Simulation summary

At the EAM (force field) level, MoTa2W3 (space group P4/mmm) shows a G$_{Hill}$ of 114.9 GPa, an E$_{Hill}$ of 299.8 GPa, a stiffness matrix element C11 of 388.9 GPa, a stiffness matrix element C12 of 188.1 GPa, a stiffness matrix element C13 of 188.2 GPa and a stiffness matrix element C33 of 397.1 GPa. According to PET-OMAD-S (machine-learned potential), CuAl3As2Se2 (space group P-4m2) has a G$_{Hill}$ of 30.50 GPa, an E$_{Hill}$ of 79.69 GPa, a stiffness matrix element C11 of 119.0 GPa, a stiffness matrix element C12 of 33.48 GPa, a stiffness matrix element C13 of 55.16 GPa and a stiffness matrix element C33 of 92.07 GPa.